{"compound": "Sr₂TiNbO₆", "space_group": "No. 123", "method": "SevenNet-0 (machine-learned potential)", "E_form [eV per atom]": -3.0}
{"compound": "Si₃P₄", "space_group": "No. 176", "method": "DFT-PBE", "E_form [eV per atom]": 0.1}
{"compound": "Ta3VS10", "space_group": "Pm", "method": "DFT (LDA)", "E_form [eV per atom]": -0.7}
{"compound": "In₂NP", "space_group": "No. 156", "method": "PET-OMAD-S (machine-learned potential)", "E_form [eV per atom]": 0.1}
{"compound": "KInSn", "space_group": "No. 216", "method": "PBE+D3(BJ)", "E_form [eV per atom]": -0.1}
{"compound": "In₃GaN₄", "space_group": "No. 6", "method": "DFT-PBE", "E_form [eV per atom]": 0.0}
{"compound": "Pt₂NiAg₂Cu₇", "space_group": "No. 25", "method": "DFT-r2SCAN", "remark": "doubtful: it includes the strain energy of another functional's geometry", "E_form [eV per atom]": 0.0}
{"compound": "SrCo₃Mn₄O₁₂", "space_group": "No. 204", "method": "PBE+U", "E_form [eV per atom]": -1.8}
{"compound": "nickeline (NiAs)", "space_group": "No. 194", "observed": "formation enthalpy -73.291 kJ/mol (single crystal, 298.15 K)", "method": "DFT-PBE", "E_form [eV per atom]": -0.3}
{"compound": "Mg₃Hg₅O₈", "space_group": "No. 6", "method": "DFT-PBEsol", "remark": "doubtful: it includes the strain energy of another functional's geometry", "E_form [eV per atom]": -1.1}
{"compound": "Ga₄PAs₃", "space_group": "No. 8", "method": "DFT-r2SCAN", "E_form [eV per atom]": -0.5}
{"compound": "Na₂CuCl₃", "space_group": "No. 164", "method": "PET-OMat-S (machine-learned potential)", "E_form [eV per atom]": -1.4}